Simulation summary

α-Al2O3 (space group R-3c, #167), C_Al-Si_Al complex, charge 0, atom: Al with 6 O at 1.86 to 2.19 Å and 1 C at 2.10 Å, 2.1 Å from the defect; r2SCAN; ground-state q_Bader(Al): 2.50 e; defect-induced change in the Bader charge on aluminum: -0.01 e
pristine AlN (10-10) facet, surface Al atom (bonded to 3 N, and to F of the adsorbate; 0.1 Å above the adsorbate-free surface's top heavy atom; one of 2 alike) beside intact adsorbed BF3, adsorbed at an areal density of 1.08/nm²; r2SCAN on r2SCAN+rVV10 geometries (remark: at best metastable, as a reacted form is lower; a bond of the surface opens); Bader atomic charge q(Al) in the electronic ground state: 2.41 e; q_Bader(Al) with the core hole (hole charge included): 2.72 e